Calculated properties

compound  system  method  remark  ionization energy [eV]
GaS  ultrathin sheet, constrained to the GaSe lattice  PW91  -  6.12
TlGaS2  ultrathin sheet, isotropic in-plane strain of -1%  PBEsol  doubtful  6.43
ordered Hf0.5Zr0.5Se2  ultrathin sheet  HSE06@PBE  -  6.07
WMoTe4  sheet  vdW-DF-cx  -  4.95